Computed values

Q: What does r²SCAN give for an O atom (bonded to 2 In, 1 Ga and 1 Zn; 3.03 Å from the defect) at an O vacancy holding two H (charge +2; as one H on metal and a hydroxyl; the missing O was bonded to 2 In and 1 Ga; nearest metals Ga at 1.9 Å, In at 2.0 Å, In at 2.3 Å, Ga at 3.3 Å and Zn at 3.6 Å) in amorphous InGaZnO$_{4}$ cooled from the melt at 3 K/ps (remark: not checked against measurements; a learned potential made the glass; without the cell's charged background, about 0.2 eV higher per unit of positive charge; with the core hole its sign may differ)?
A: The initial-state O 1s binding-energy shift (relative to its element's mean in the defect-free film) is 0.12 eV and the initial-state O 1s binding-energy shift (relative to the same atom without the defect) is 0.06 eV.